Calculated properties

Within vdW-DF2, CoIrRu16 (C2/m) (remark: doubtful: it includes the strain energy of another functional's geometry) is found to have a mixing energy relative to IrRu8 and CoRu8 in the I4/mmm structure of 0.850 meV per atom.